crystal, symmetry, theory, excess enthalpy over a mechanical mixture of C2 Cu2ZnGeS2Te2 and C2 Cu2ZnGeS2Se2 [meV/atom]
triclinic ZnCu2GeS2TeSe, P1, r2SCAN, 7.714